Calculated properties

compound  case  theory  remark  result
gas-phase reaction TaF5(PMe3) → TaF5 + PMe3  -  a collision-limit estimate on ωB97M(2)//PBE0-D3(BJ)  not checked against measurements  log10 of an upper bound on the high-pressure rate constant in s⁻¹ (200 °C) 3.5; log10 of an upper bound on the high-pressure rate constant in s⁻¹ (300 °C) 5.9; log10 of an upper bound on the high-pressure rate constant in s⁻¹ (400 °C) 7.6
O-site N dopant in a-In2O3  O site originally coordinated by four In atoms at 2.12, 2.13, 2.26 and 2.36 Å  DD-PBE0  a learned potential made the glass; not checked against measurements, and a related check on crystals missed; one site in one model  transition level below conduction band (+1/-1) 0.76 eV; transition level above valence band (+1/-1) 1.74 eV
Ru atom dissolved interstitially in amorphous Ta75Si25  relaxed from the largest voids, site-averaged  RPBE on r2SCAN geometries  not checked against measurements; a learned potential made the glass  solution energy (against bulk Ru) 0.27 eV
InCl3 on the bare iridium (111) surface  intact molecule, surface coverage 0.98 nm^-2  vdW-DF2  at best metastable, as a reacted form is lower in r2SCAN+rVV10  shortest bond from adsorbate In to surface Ir 2.67 Å
rutile-type TiO2 with 2 Y on the Ti sublattice and 2 F on the O sublattice per 8-formula-unit cell  lowest-energy configuration found, relaxed to zero stress, space group P1, ideal rutile axes with a ≤ b, single domain at 0 K and constant strain  r2SCAN+rVV10 with PBEsol's Born charges and ε∞  this method missed its lab check; the rutile cell is partly reconstructed; undoped rutile TiO2 comes out much too soft  permittivity between fields of ±1 MV/cm (along c) 63.6; polarization induced by 1 MV/cm (along c, in the stiffer sense) 5.52 μC/cm²; energy density stored at 1 MV/cm (along c, in the stiffer sense) 2.76 J/cm³; polarization induced by 1 MV/cm (along c, in the softer sense) 5.57 μC/cm²; energy density stored at 1 MV/cm (along c, in the softer sense) 2.78 J/cm³
InGaZnO4 (R3m) with H on 6.25% of the O sites (3.1×10²¹ cm⁻³)  crystal with Ga and Zn in separate layers, periodic array of neutral dopants, site beside 1 Ga and 3 Zn, at the undoped r2SCAN lattice, no spin-orbit coupling  HSE06 on r2SCAN geometries  this method missed its lab check  computed change in the band gap on doping (between the host-like band edges) 0.348 eV
the bcc Mo(110) / 7 atomic planes of Ta-terminated rock-salt TaN(111) / fcc Cu(111) junction  listed from the bottom up, matched at 10:9:12 surface cells, strained by up to 3.8%, each crystal's close-packed rows turned from the last one's by 0° then 29°  r2SCAN  an idealized interface; a lower structure may exist  interlayer spacing (between the TaN and the upper Cu) 2.21 Å; shortest N-Cu distance (between the TaN and the upper Cu) 3.44 Å; shortest Ta-Cu distance (between the TaN and the upper Cu) 2.51 Å
hydroxylated α-Al2O3(0001) (15.3 bridging OH/nm²)  band of the O-H stretch of OH bonded to two Al (the higher in wavenumber of 2 such; 3 modes per cell) at the reacting site before the step O-H* + MoF6 → O-MoF5* + HF, supercell cross-section 1.4 nm²  PBEsol  -  mean length of the stretching bonds 0.968 Å
clean (110)-oriented RuAl surface  Ni atom (bonded to 4 C, and to Al and 2 Ru of the surface) of intact adsorbed NiCp2, adsorption density 1.00 nm⁻²  r2SCAN ΔSCF on r2SCAN+rVV10 geometries  its lab check passed, but had no case like this; partly dissociated, with a bond stretched by over 18%; its calibration, in a metal, may not carry over; less sure for a transition metal in a compound  core-level Ni 2p3/2 binding energy (from the Fermi level, calibrated to one measured line) 852.43 eV
4H-SiC(0001), with one H on each top Si atom, after adsorbing 8.1 H per nm²  0.98 nm^2 surface supercell  r2SCAN+rVV10  a rebuilt layer, which a real surface needn't reach; on the hexagonally stacked one of this polytype's two terraces; this method missed its lab check on level shifts  shift of the vacuum level from the unmodified surface (against the potential deep in the slab) -0.43 eV
amorphous SiO2 bearing 4.1 silicon-bound CH3 groups per square nanometer  O atom (in C5H2F6O2; bonded to H and C; donating an H bond to O) of reacted hexafluoroacetylacetone (enol) (turned into C6H5F6O2 (with CH3 from the slab, on Si)), adsorption density 0.69 nm⁻²  r2SCAN+rVV10  one small patch, and a learned potential made the glass; other products may be lower  bond length O-H 0.97 Å; bond length O-C 1.34 Å; hydrogen-bond length from H to its acceptor (donated to O) 1.99 Å; height above the adsorbate-free surface's top heavy atom -2.2 Å
adsorbate-free Rh (111) facet  surface Rh atom (bonded to 9 Rh, and to N and 3 Si of the adsorbate; level with the adsorbate-free surface's top heavy atom) beside reacted trisilylamine (split into H3NSi3 (on Rh) and 6 × H (on Rh)), adsorption density 1.01 nm⁻²  PBEsol ΔSCF on r2SCAN+rVV10 geometries  its lab check passed, but had no case like this; other products may be lower  core-level Rh 3d5/2 binding energy (from the Fermi level, calibrated to one measured line) 307.33 eV; core-level Rh 3d5/2 binding-energy shift (relative to the substrate's own line) 0.11 eV
amorphous porous organosilicate (SiCOH) with a 2:3 molar ratio of methyl groups to silicon (Si27C18O45H54 structural model)  reaction Si-O + HCl → Si-Cl + H-O of one molecule with one Si-O bond, reactant complex at a single typical site: bond length 1.62 Å, Si under attack with 3 O and 1 C neighbors, departing O with 2 Si neighbors and a bond angle of 141°  r2SCAN+rVV10  the glass is a bond-switching model  Bader charge of the attacked Si 3.15 e; Bader charge of the leaving O -1.63 e; Bader charge of the molecule's Cl -0.39 e; Bader charge of the transferred H 0.37 e
gas-phase reaction MoCl5 + cyclo[NHSiH2NHSiH2] → Mo(NHSiH2NHSiH2Cl)Cl4  second reactant: a molecular model of a silazane ring of two Si; surface modeled: silicon nitride  r2SCAN-D4//ωB97X-D3(BJ)  not checked against measurements; a structure keeps a stray imaginary mode  activation enthalpy at 298 K (from separated reactants, doublet path) -49.5 kJ/mol
amorphous SiOCN with 11 at.% H (Si40O40N18C10H14 model)  reaction Si-N + NH3 → Si-NH2 + H-N of one molecule with one Si-N bond, attack on Si with 1 O, 2 N and 1 C ligands, at one bond of length 1.8 Å selected for a low TS, leaving N bridging 3 Si at 111° and 131° relative to the bond  r2SCAN on r2SCAN+rVV10 geometries  not checked against measurements; the glass is a bond-switching model; other bonds change too  energy of the molecule beside the bond before it reacts (relative to the free gas and the empty glass) -0.11 eV
L10 GaTi  -  r2SCAN  not checked against measurements  product ρλ of resistivity and mean free path (constant mean free path, along a) 8.88 ×10⁻¹⁶ Ω m²; product ρλ of resistivity and mean free path (constant mean free path, along c) 12.6 ×10⁻¹⁶ Ω m²; product ρλ of resistivity and mean free path (constant mean free path, averaged over directions) 9.84 ×10⁻¹⁶ Ω m²